First-principles data

We ran DFT-PBEsol on P at the C position in NbTaCN (P3m1) (with 11.1% phosphorus) and found that its unit-cell edge length a is 3.032 Å, its cell length c is 5.500 Å, its average distance from the impurity site to the 6 nearest atoms is 2.344 Å and its volume change per atom is 2.487 %.
We ran DFT-PBEsol on gadolinium oxyselenide (Gd$_{2}$O$_{2}$Se) (I4/mmm) and found that its unit-cell edge length a is 3.823 Å, its cell length c is 12.09 Å, its ρ is 7.992 g/cm³, its average nearest-neighbor distance is 2.447 Å and its minimum interatomic distance is 2.238 Å.